Computed values

- Mg₂ClBr₃, isolated sheet: PBE+D3(BJ) electron affinity 2.39 eV
- GeSSe, sheet: PW91 (remark: doubtful) electron affinity 5.98 eV
- HfSeO, isolated sheet, biaxial strain ε_∥ = +2%: DFT (PBE) (remark: doubtful) electron affinity 2.40 eV
- InBiSeTe₂, isolated sheet: rSCAN (remark: doubtful) electron affinity 4.91 eV
- indium monotelluride, isolated sheet, lattice parameters set to InSe values: HSE06@PBE electron affinity 3.21 eV
- BiSbTe3, sheet: r2SCAN meta-GGA (remark: doubtful) electron affinity 4.38 eV
- GeAsSe, sheet, +1% biaxial strain in its plane: HSE06+D3(BJ) electron affinity 3.51 eV
- HfZrS4, sheet, +2.4% uniaxial strain along a shortest lattice vector: HSE06@PBE electron affinity 4.81 eV
- Bi₂Se₂Te, isolated sheet, biaxial strain ε_∥ = +1.6%: HSE06@PBE electron affinity 4.65 eV
- WMoSe4, sheet, +2% biaxial strain in its plane: DFT (PBEsol) electron affinity 3.95 eV
- PtSnSe₄, isolated sheet: r2SCAN meta-GGA electron affinity 4.68 eV
- MoWO₆, isolated sheet: SCAN (remark: doubtful) electron affinity 7.62 eV